Calculated properties

binary-encounter-Bethe (BEB) theory on G0W0 levels//ωB97X-D3(BJ) predicts that gaseous RuMeF (name: fluoro(methyl)ruthenium) (remark: not checked against measurements) has a total electron-impact ionization cross section Q_ion(10 eV) of 0.0887 Å², a total electron-impact ionization cross section Q_ion(12 eV) of 0.505 Å², a total electron-impact ionization cross section Q_ion(15 eV) of 1.62 Å², a total electron-impact ionization cross section Q_ion(20 eV) of 3.90 Å², a total electron-impact ionization cross section Q_ion(30 eV) of 6.96 Å² and a total electron-impact ionization cross section Q_ion(50 eV) of 9.48 Å².